gas-phase ligand-exchange reaction RuF5 + TiCl4 → RuClF4 + TiCl3F by PW6B95-D3(BJ)//ωB97X-D3(BJ) (remark: not checked against measurements) -> enthalpy of reaction at 298 K -87.6 kJ mol⁻¹
gas-phase proton-transfer reaction Nb(CH3)3Cl2 + N2H4 → Nb(NH2NH)(CH3)2Cl2 + CH4 by CCSD(T)//ωB97X-D3(BJ) (remark: the same calculation in ωB97M-V missed its lab check on transition metals' reaction enthalpies) -> enthalpy of reaction at 298 K -166.9 kJ mol⁻¹
gas-phase ligand-exchange reaction MoHCl3 + SiH4 → MoH2Cl2 + SiH3Cl by PW6B95-D3(BJ)//ωB97X-D3(BJ) (remark: not checked against measurements) -> enthalpy of reaction at 298 K 59.0 kJ mol⁻¹
gas-phase proton-transfer reaction WOCl4 + PH3 → WO(PH2)Cl3 + HCl by ωB97M-V//ωB97X-D3(BJ) (remark: this method missed its lab check on transition metals' reaction enthalpies) -> enthalpy of reaction at 298 K 53.4 kJ mol⁻¹, reaction Gibbs free energy (T = 100 °C, p = 1 bar) 52.8 kJ mol⁻¹, reaction Gibbs free energy (T = 200 °C, p = 1 bar) 52.5 kJ mol⁻¹, reaction Gibbs free energy (T = 300 °C, p = 1 bar) 52.0 kJ mol⁻¹, reaction Gibbs free energy (T = 400 °C, p = 1 bar) 51.3 kJ mol⁻¹
the gas-phase oxidative addition CoCp(CO) + HBr → CoHCpBr(CO) by ωB97M-V//ωB97X-D3(BJ) (remark: this method missed its lab check on transition metals' reaction enthalpies; a species has a lower, rearranged form) -> enthalpy of reaction at 298 K -71.0 kJ mol⁻¹, reaction Gibbs free energy (T = 100 °C, p = 1 bar) -10.3 kJ mol⁻¹, reaction Gibbs free energy (T = 200 °C, p = 1 bar) 6.2 kJ mol⁻¹, reaction Gibbs free energy (T = 300 °C, p = 1 bar) 22.7 kJ mol⁻¹, reaction Gibbs free energy (T = 400 °C, p = 1 bar) 39.1 kJ mol⁻¹
gas-phase oxidative addition of CH3CH2I at Rh(hfac)(CO)2 to form Rh(C2H5)(hfac)I(CO)2, hfac: hexafluoroacetylacetonate by PW6B95-D3(BJ)//ωB97X-D3(BJ) (remark: the same calculation in ωB97M-V missed its lab check on transition metals' reaction enthalpies) -> enthalpy of reaction at 298 K -4.0 kJ mol⁻¹
gas-phase reaction Cu[MeC(NMe)2] + O → Cu(CH3NC(CH2)NCH3) + OH, Me-amd: N,N'-dimethylacetamidinate by CCSD(T)//ωB97X-D3(BJ) (remark: the same calculation in ωB97M-V missed its lab check on transition metals' reaction enthalpies) -> enthalpy of reaction at 298 K -22.0 kJ mol⁻¹
gas-phase abstraction reaction of WBr5 with SiCl3 to give WBr4 and SiBrCl3 by CCSD(T)//ωB97X-D3(BJ) (remark: the same calculation in ωB97M-V missed its lab check on transition metals' reaction enthalpies; strong spin-orbit coupling is left out) -> enthalpy of reaction at 298 K -198.7 kJ mol⁻¹
the gas-phase oxidative addition Pt(CH3)2(CO)2 + Si2H6 → Pt(SiH3)2(CH3)2(CO)2 by CCSD(T)//ωB97X-D3(BJ) (remark: the same calculation in ωB97M-V missed its lab check on transition metals' reaction enthalpies) -> enthalpy of reaction at 298 K -24.4 kJ mol⁻¹
the gas-phase protolysis MoH2Cp2 + CH3CH(CH3)OH → MoH(CH3CH(CH3)O)Cp2 + H2 by PW6B95-D3(BJ)//ωB97X-D3(BJ) (remark: the same calculation in ωB97M-V missed its lab check on transition metals' reaction enthalpies) -> enthalpy of reaction at 298 K 23.2 kJ mol⁻¹
the gas-phase ligand exchange WH(O)F3 + SiH4 → WH2(O)F2 + SiH3F by PW6B95-D3(BJ)//ωB97X-D3(BJ) (remark: not checked against measurements) -> enthalpy of reaction at 298 K -6.0 kJ mol⁻¹
gas-phase protolysis Rh(acac)(cod) + CH3CH(CH3)OH → Rh(CH3CH(CH3)O)(cod) + Hacac, Hacac: acetylacetone (enol), acac: acetylacetonate, cod: 1,5-cyclooctadiene by PBE0-D3(BJ)//ωB97X-D3(BJ) (remark: the same calculation in ωB97M-V missed its lab check on transition metals' reaction enthalpies) -> enthalpy of reaction at 298 K 117.6 kJ mol⁻¹
gas-phase proton-transfer reaction Ti(CH3O)3Br + CH3OH → Ti(CH3O)4 + HBr by PBE0-D3(BJ)//ωB97X-D3(BJ) (remark: the same calculation in ωB97M-V missed its lab check on transition metals' reaction enthalpies) -> enthalpy of reaction at 298 K 38.9 kJ mol⁻¹
the gas-phase ligand exchange RuCl4 + SiH2Cl2 → RuHCl3 + SiHCl3 by r2SCAN-D4//ωB97X-D3(BJ) (remark: not checked against measurements; a ground state's spin is unsure) -> enthalpy of reaction at 298 K -66.1 kJ mol⁻¹
gas-phase proton-transfer reaction HfFI3 + HI → HfI4 + HF by CCSD(T)//ωB97X-D3(BJ) (remark: the same calculation in ωB97M-V missed its lab check on transition metals' reaction enthalpies) -> enthalpy of reaction at 298 K 27.7 kJ mol⁻¹
gas-phase proton-transfer reaction TaF5 + HBr → TaBrF4 + HF by CCSD(T)//ωB97X-D3(BJ) (remark: the same calculation in ωB97M-V missed its lab check on transition metals' reaction enthalpies) -> enthalpy of reaction at 298 K 33.4 kJ mol⁻¹
the gas-phase ligand exchange WF6 + GeH4 → WHF5 + GeH3F by PW6B95-D3(BJ)//ωB97X-D3(BJ) (remark: not checked against measurements) -> enthalpy of reaction at 298 K 116.2 kJ mol⁻¹
gas-phase proton-transfer reaction Hf(CH3O)3(NH2) + NH3 → Hf(CH3O)2(NH2)2 + CH3OH by CCSD(T)//ωB97X-D3(BJ) (remark: the same calculation in ωB97M-V missed its lab check on transition metals' reaction enthalpies) -> enthalpy of reaction at 298 K 73.5 kJ mol⁻¹
gas-phase reaction between GeCl4 and GeH2 yielding the insertion product GeH2ClGeCl3 by r2SCAN-D4//ωB97X-D3(BJ) -> enthalpy of reaction at 298 K -215.3 kJ mol⁻¹
gas-phase proton-transfer reaction SiH3N(CH3)2 + (CH3)3CNH2 → SiH3NHC(CH3)3 + HN(CH3)2 by ωB97M-V//ωB97X-D3(BJ) -> enthalpy of reaction at 298 K 1.3 kJ mol⁻¹, reaction Gibbs free energy (T = 100 °C, p = 1 bar) 2.6 kJ mol⁻¹, reaction Gibbs free energy (T = 200 °C, p = 1 bar) 3.1 kJ mol⁻¹, reaction Gibbs free energy (T = 300 °C, p = 1 bar) 3.7 kJ mol⁻¹, reaction Gibbs free energy (T = 400 °C, p = 1 bar) 4.3 kJ mol⁻¹
the gas-phase abstraction Si(CH3)3(N(CH3)2) + CF3 → Si(CH2)(CH3)2(N(CH3)2) + CHF3 by CCSD(T)//ωB97X-D3(BJ) -> enthalpy of reaction at 298 K -25.7 kJ mol⁻¹
gas-phase ligand exchange Rh(hfac)(CO)2 + SiH2Cl2 → RhH(CO)2 + SiHCl2OC(CF3)(CHC(CF3)(O)), hfac: hexafluoroacetylacetonate by ωB97M-V//ωB97X-D3(BJ) (remark: not checked against measurements) -> enthalpy of reaction at 298 K 93.7 kJ mol⁻¹, reaction Gibbs free energy (T = 100 °C, p = 1 bar) 80.4 kJ mol⁻¹, reaction Gibbs free energy (T = 200 °C, p = 1 bar) 77.1 kJ mol⁻¹, reaction Gibbs free energy (T = 300 °C, p = 1 bar) 73.8 kJ mol⁻¹, reaction Gibbs free energy (T = 400 °C, p = 1 bar) 70.5 kJ mol⁻¹